SiCl4 at the mono-Cl-terminated Si(111) surface, one Cl per topmost Si, adsorbed as the whole molecule, 0.87 per square nanometre by r²SCAN+rVV10 -> minimum non-bonding Cl···Cl separation, adsorbate to surface 3.67 angstrom, largest Si-Cl bond length change upon adsorption 0.001 angstrom